Simulation summary

compound	symmetry	case	theory	remark	result
CdSe	-	thin film exposing the (10-10) face, ~11 Å thick, outermost Se replaced by Te	DFT (PBEsol)	-	computed minimum vertical band gap 0.772 eV
ordered Zr0.25Ti0.75O2	Cm	neutral vacant zirconium site (Va_Zr), periodic cell with 48 atoms	DFT (r2SCAN)	-	computed largest gap near EF 1.966 eV; computed highest occupied to lowest unoccupied eigenvalue gap 0.758 eV
ordered MgSe0.25Te0.75 (010)	Cm	thickness t = 4.5 Å	DFT (LDA)	doubtful: it includes the strain energy of another functional's geometry	surface energy 0.40 J/m2
NiMg (110)	Pm-3m	thickness t = 8.5 Å	DFT (LDA)	-	surface energy 1.27 J/m2